| formula | symmetry | case | method | remark | result |
|---|---|---|---|---|---|
| Zr2CN | P4mm | - | LDA | - | N(E) within ~0.4 eV of E_F 0.261 states/eV per atom |
| PtCoFe2 | Pmm2, No. 25 | - | MACE-MPA-0 (machine-learned potential) | doubtful: it relaxed to a cell whose proportions differ from the given one's by over 8% | V/N 12.9 A^3/atom |
| Zn2SnO3 | P3m1, No. 156 | - | r²SCAN | - | formation energy per atom -1.35 eV/atom |
| Ni3PtSiGe3 | Pm, No. 6 | +4.5% [100]/[010] shear strain | PBE | - | ⟨d_NN⟩ 2.363 Å; minimum first-shell distance around Si 2.313 Å; longest Si–X distance (X = first-shell neighbor) 2.865 Å |
| stannite-type SnCdCu2Te4 | - | +2.4% isotropic strain within the (001) plane | HSE06 | - | calculated VBM–CBM gap 0.59 eV |
| Nb6CP5 | P2/m, No. 10 | - | SCAN | doubtful: the average over energy may be far from the value at the Fermi level itself, and can even change the other way | N(E) within ~0.4 eV of E_F 0.542 states/eV per atom |
| α-tungsten diphosphide | - | (100) in-plane biaxial strain of +2%, no out-of-plane cell relaxation | PBEsol | - | N(E) within ~0.2 eV of E_F 0.285 states/eV per atom; E_strain 16.36 meV per atom; average in-plane stress (σ_xx + σ_yy)/2 (tensile > 0) 8.734 GPa |
| ZrSi2Ge3 | P3m1, No. 156 | - | PET-OMat-S (machine-learned potential) | without LO-TO splitting | highest phonon wavenumber at q = 0 (without LO–TO splitting) 360 cm⁻¹ |